Q: What does DFT (r2SCAN) give for Ti₂HfSiO₈ (Cmmm, no. 65)?
A: The cell parameter a is 6.362 angstrom, the b is 6.480 angstrom, the lattice parameter c is 5.946 angstrom, the crystallographic density D_x is 5.829 g/cc, the nearest-neighbor distance averaged over all atoms is 1.879 angstrom and the mean interatomic distance between silicon and its 6 nearest neighbouring atoms is 1.815 angstrom.

Task: estimate the r2SCAN+rVV10 result for H substituting for O in CuBiO2 (Immm) (1 in 16).
Answer: calculated largest energy gap near the Fermi level 0.770 eV and calculated energy gap between occupied and unoccupied states 0.000 eV

Q: What does BEEF-vdW give for the (100) surface of SnPtO4 (Cmmm) (6.5 Å film)?
A: The valence band maximum below the vacuum level is 6.92 eV.

Task: estimate the PET-OMat-S (machine-learned potential) result for VTiGe (I4/mmm, no. 139) (remark: without LO-TO splitting).
Answer: highest phonon wavenumber at q = 0 (without LO–TO splitting) 314 cm⁻¹

Task: estimate the DFT (r2SCAN) result for GaAgSc₂ (P4/mmm, no. 123).
Answer: electronic density of states near the Fermi level (within about 0.4 eV) 0.668 states/eV per atom

Task: estimate the DFT-PBEsol result for ZnIr₂Hf (Fm3̄m, no. 225).
Answer: cell volume per atom 15.2 Å3/atom

Task: estimate the hybrid DFT (HSE06) result for the (010) surface of Ag2InSe2S (Cc) (12.5 Å film).
Answer: electronic density of states near the Fermi level (within about 0.2 eV) 0.469 states/eV per atom

Task: estimate the MS2 result for InAl₄LiS₄Se₄ (P4̄2m, no. 111).
Answer: calculated bandgap 2.37 eV

Task: estimate the hybrid DFT (HSE06) result for Ge on the In site (Ge_In) (site 2 of 2) in In₃La₉O₂ (P3̄m1, no. 164) (1 in every 6 substituted).
Answer: electronic density of states near the Fermi level (within about 0.4 eV) 0.680 states/eV per atom

Task: estimate the hybrid DFT (HSE06) result for Zr₃B₄(1 0 0) surface (Immm, no. 71) (d_slab = 8.0 Å).
Answer: E_vac − E_F 3.44 eV

Task: estimate the vdW-DF2 result for a neutral Ba self-interstitial (Baᵢ) in BiRhBaO₆ (P312, no. 149) (27-atom supercell, elemental reference states) (remark: doubtful: it includes the strain energy of another functional's geometry).
Answer: defect formation energy -4.08 eV

Q: What does hybrid DFT (HSE06) give for GaInAg₂Te₄(1 0 0) surface (I4̄2m, no. 121) (d_slab = 6.3 Å)?
A: The nearest-neighbor distance averaged over all atoms is 2.731 angstrom, the separation of the film's two opposite outermost atomic planes is 5.686 angstrom and the closest atom–atom distance is 2.626 angstrom.

Task: estimate the TM result for Sn₂BaO₃ (Pca2₁, no. 29).
Answer: calculated largest energy gap near the Fermi level 1.333 eV and calculated energy gap between occupied and unoccupied states 1.333 eV

Q: What does DFT (r2SCAN) give for Pb on the In site (Pb_In) (next to 2 Ir) in In₄IrBa (Pmma, no. 51) (1 in every 16 substituted)?
A: The substitutional energy is 0.71 eV.

Task: estimate the mBEEF result for AuPtMg₂Ba (I4mm, no. 107).
Answer: electronic density of states near the Fermi level (within about 0.4 eV) 0.399 states/eV per atom

Task: estimate the PBEsol+DMFT result for Al₂Fe₃ (Fdd2, no. 43).
Answer: largest screened d-shell local moment in the paramagnetic phase 1.310 μB, highest instantaneous on-site magnetic moment of the d electrons 2.091 μB and quasiparticle mass enhancement 2.945

Q: What does hybrid DFT (HSE06) give for Ga substituting for In in Ge2BiInTe5 (P3m1) (1 in 4)?
A: The electronic density of states near the Fermi level (within about 0.4 eV) is 0.216 states/eV per atom.

Q: What does DFT (r2SCAN) give for ScLa₂(101̄0) surface (R32, no. 155) (d_slab = 5.3 Å)?
A: The electronic density of states near the Fermi level (within about 0.2 eV) is 1.464 states/eV per atom.

Q: What does TM give for a neutral Li-on-Cd antisite (site 3 of 3) in RbLiCd3O4 (Cm) (27-atom cell, from the pure elements) (remark: doubtful: it includes the strain energy of another functional's geometry)?
A: The defect formation energy is -0.06 eV.

Q: What does DFT (LDA) give for Cl on the Se site (Cl_Se) (site 2 of 4) in Mo₃WSe₈ (P6̄m2, no. 187) (Cl doping level: 4.17%)?
A: The calculated largest energy gap near the Fermi level is 0.579 eV and the calculated energy gap between occupied and unoccupied states is 0.000 eV.

Q: What does DFT (LDA) give for ReRbKBr₆ (F4̄3m, no. 216) (remark: not the ground state)?
A: The net magnetization is 0.33 μ_B/atom.

Task: estimate the DFT (r2SCAN) result for W₂B(1 0 1) surface (I4/mcm, no. 140) (d_slab = 7.2 Å).
Answer: E_surf 3.47 J m⁻²

Task: estimate the SOGGA result for Ni₂Ti (P6₃/mmc, no. 194).
Answer: electronic density of states near the Fermi level (within about 0.4 eV) 1.338 states/eV per atom

Task: estimate the hybrid DFT (HSE06) result for In₅ZnMg₄(1 0 1) surface (P4/mmm, no. 123) (d_slab = 9.4 Å).
Answer: E_vac − E_F 3.87 eV